DFT results

When Ag3In (space group Cmmm) is calculated with PBEsol, the calculated density is 9.929 g/cm3, the mean nearest-neighbour (NN) spacing is 2.812 Å, the cell parameter a is 3.209 Å, the cell parameter along the b axis is 4.828 Å, the cell length c is 9.465 Å and the shortest interatomic distance involving Ag is 2.783 Å.

When PtAg3 (space group Pm-3m) (+1.5% (001) biaxial strain) is calculated with PBEsol, the calculated density is 13.29 g/cm3, the mean nearest-neighbour (NN) spacing is 2.824 Å, the minimum first-shell distance around Ag is 2.824 Å, the largest Ag–ligand distance in the first coordination shell is 2.876 Å and the (001) out-of-plane strain is -2.232 %.